clean MgO(100) surface, surface Mg atom (bonded to 5 O, and to O of the adsorbate; level with the adsorbate-free surface's top heavy atom; one of 2 alike) beside intact adsorbed H2O2, surface coverage 0.71 nm⁻²; r2SCAN+rVV10; minimum bond distance r_min(Mg–O) 2.06 Å; Mg-O bond length (max) 2.21 Å; r(Mg_surf–O_ads) 2.35 Å
amorphous HfO₂ surface bearing 6.7 OH groups per nm², reaction [C6H5S]* + HfCl4 → Cl* + [C6H5S]HfCl3 at a full inhibitor layer of benzenethiol (bound by PhSH + OH* → C6H5S* + H2O; 4.2 per nm²), A = 1.19 nm² per cell; r2SCAN+rVV10 (remark: not checked against measurements; one patch of a glass that a learned potential made; other bonds change too); saddle-point energy relative to the isolated reactants 0.11 eV; energy barrier with respect to the adsorbed state 0.69 eV; overall reaction energy, separated reactants to separated products 0.17 eV
In₂O₃ with an amorphous structure, O atom (bonded to 4 In; 3.16 Å from the defect) at interstitial H (charge +1; as a hydroxyl; nearest metals In at 2.5 Å, In at 2.6 Å, In at 2.7 Å, In at 2.7 Å and In at 2.7 Å); DFT (r2SCAN) (remark: not checked against measurements; a learned potential made the glass; without the cell's charged background, about 0.2 eV higher per unit of positive charge; with the core hole its sign may differ); initial-state contribution to the O 1s binding energy shift from the average over O atoms in the defect-free film 0.01 eV; initial-state ΔBE(O 1s) vs. the same atom without the defect -0.02 eV
methylated amorphous SiO2 (a model of SiOCH), with 2.8 Si-CH3 and 1.4 OH per nm², reaction [C4H12NSi]* + Ru(chd)(CO)3 → [C4H12NSi]Ru(chd)(CO)2* + CO (Ru(chd)(CO)3 = tricarbonyl(1,3-cyclohexadiene)ruthenium) at a full inhibitor layer of bis(dimethylamino)dimethylsilane (bound by SiMe2(NMe2)2 + H* → SiC4H12N* + C2H7N; 0.7 per nm²), 1.45 nm² cell; ωB97M-V//r2SCAN+rVV10 (remark: not checked against measurements; an unconfirmed saddle; one patch of a glass that a learned potential made; the slab may have a lower form); saddle-point energy relative to the isolated reactants 1.11 eV; energy barrier with respect to the adsorbed state 1.81 eV
pair of neutral Zr and Pb atoms in vacuum, lowest-energy electronic solution found, head-on encounter, energy as E_CM; scalar-relativistic r2SCAN (remark: not checked against measurements); turning-point distance for a collision energy of 300 eV 0.992 Å; turning-point distance for a collision energy of 1000 eV 0.741 Å; turning-point distance for a collision energy of 3000 eV 0.538 Å
splitting of a free Sc(SiH₃)Cl₂ molecule into neutral Sc(SiH₃)Cl and Cl fragments; CCSD(T)//ωB97X-D3(BJ) (remark: not checked against measurements); dissociation energy at 0 K 5.42 eV
gaseous Ru(CO)4(NCMe), name: (acetonitrile)tetracarbonylruthenium; binary-encounter-Bethe (BEB) theory on Hartree-Fock orbitals with an ωB97M-V threshold (remark: not checked against measurements; Hartree-Fock's electronic state may differ from DFT's); total electron impact ionisation cross-section at 8 eV 0.210 Å²; total electron impact ionisation cross-section at 10 eV 0.996 Å²; total electron impact ionisation cross-section at 12 eV 1.86 Å²; total electron impact ionisation cross-section at 15 eV 3.16 Å²; total electron impact ionisation cross-section at 20 eV 6.38 Å²; total electron impact ionisation cross-section at 30 eV 13.1 Å²
amorphous In-Ga-Zn oxide (In:Ga:Zn = 4:1:1), Ga atom (with a share of the trapped electrons; neighbours O at 1.88, 1.89 and 1.98 Å; nearest metal In at 2.66 Å; 1.42 Å from the defect) at an O vacancy (charge 0; the missing O was bonded to 1 In and 2 Ga; nearest metals Ga at 1.4 Å, In at 1.9 Å, Ga at 2.0 Å, In at 3.5 Å and In at 3.6 Å); LAK ΔSCF on r2SCAN geometries (remark: not checked against measurements; a learned potential made the glass); Ga 2p core-level binding energy shift relative to the Ga average in the defect-free film -0.41 eV
a-In-Ga-O (cation ratio In:Ga = 2:1), O atom (bonded to 3 In and 1 Ga; 2.73 Å from the defect) at an O vacancy holding two H (charge +2; as one H on metal and a hydroxyl; the missing O was bonded to 4 In; nearest metals In at 2.1 Å, In at 2.2 Å, In at 2.3 Å, In at 2.6 Å and In at 3.6 Å); DFT (r2SCAN) (remark: such values missed their lab check; a learned potential made the glass); ¹⁷O quadrupolar coupling constant C_Q 2.84 MHz; electric field gradient asymmetry parameter 0.23
Si(111), with one OH on each top Si atom, recoil ejection of H from the surface, kick along the outward normal to the H atom, which has 1 H-O bond to the surface and lies 0.01 Å below the highest atom, 1.15 nm² cell at 0 K; r2SCAN molecular dynamics (remark: this method missed its lab check on differences between elements' cohesive energies); recoil energy threshold 5.25 eV; ratio of the recoil energy threshold to the removal energy with atoms held fixed 1.16
Si vacancy with added 2 H near the interface of HfO2/SiO2 on Si0.75Ge0.25(001) strained to Si, interface 1 (upper (001) face of Si₀.₇₅Ge₀.₂₅ under SiO₂), 3.1 Å into Si₀.₇₅Ge₀.₂₅; HISS (remark: one site in one model; one charge is only metastable; the same calculation in HSE06 missed its lab check); -1/-2 CTL relative to the Si₀.₇₅Ge₀.₂₅ VBM 1.52 eV
Ru/o-Hf₀.₅Zr₀.₅O₂/Ru stack in short circuit ((111)-oriented Pca2_1 film, (0001)-oriented metal), 6 cation planes thick, ordered alloy, hcp Ru strained to fit the film, abrupt single-domain model, polarization counted from cubic fluorite, polarized from bottom to top, with one added H atom just under cation plane 2 from the bottom (by its place in the cubic fluorite), one per 45 Å², neutral cell; r2SCAN+rVV10 (remark: not checked against measurements); distance from the added H to the nearest Zr (after relaxation) 2.29 Å; distance from the added H to the nearest O (after relaxation) 1.02 Å; distance from the added H to the nearest Hf (after relaxation) 2.47 Å
amorphous In-Ga-Zn oxide (In:Ga:Zn = 5:1:6), Zn atom (bonded to 5 O; to 4 O without the defect; 2.34 Å from the defect) at an O vacancy holding one H (charge -1; as H on metal; the missing O was bonded to 2 In and 2 Zn; nearest metals Zn at 1.8 Å, In at 2.0 Å, Zn at 2.3 Å, In at 2.7 Å and In at 3.7 Å); DFT (r2SCAN) (remark: not checked against measurements; a learned potential made the glass; it may ionize in a larger cell; metals trap two of the electrons, and in HSE06 such forms are almost never as stable as charge +1; without the cell's charged background, about 0.2 eV higher per unit of positive charge; with the core hole its sign may differ); initial-state contribution to the Zn 1s binding energy shift from the average over Zn atoms in the defect-free film 0.08 eV; initial-state ΔBE(Zn 1s) vs. the same atom without the defect -0.13 eV
gas-phase dissociative electron attachment e⁻ + Se(NH2)(OiPr) → Se(OiPr)⁻ + NH2; CCSD(T)//ωB97X-D3(BJ) (remark: not checked against measurements); thermodynamic threshold energy at 0 K 0.71 eV
deposition of NbSi₂(s) from NbBr₅(g) and 13/4 SiH₃N(CH₃)₂(g), releasing 5/4 SiBr₄(g), 13/4 CH₃NCH₂(g) and 13/2 H₂(g); RPBE//rev-vdW-DF2 (remark: this method missed its lab check, putting depositions too far uphill); reaction energy (electronic) 2.40 eV; ΔG at 200 °C with each gas at 1 bar -2.14 eV; ΔG at 300 °C with each gas at 1 bar -2.92 eV; ΔG at 400 °C with each gas at 1 bar -3.72 eV
amorphous oxide with a metal composition of In:Ga:Zn = 10:1:1, O atom (neighbours Ga at 1.88 Å (which has 4 O), In at 2.14 Å (5 O), In at 2.19 Å (6 O), In at 2.28 Å (5 O); 2.76 Å from the defect) at interstitial H (charge -1; as H on metal; nearest metals In at 1.8 Å, In at 2.1 Å, In at 2.9 Å, In at 2.9 Å and In at 3.2 Å); DFT (r2SCAN) (remark: not checked against measurements; a learned potential made the glass; usually not the lowest form at this charge; without the cell's charged background, about 0.2 eV higher per unit of positive charge; with the core hole its sign may differ); initial-state contribution to the O 1s binding energy shift from the average over O atoms in the defect-free film 0.67 eV; initial-state ΔBE(O 1s) vs. the same atom without the defect 0.43 eV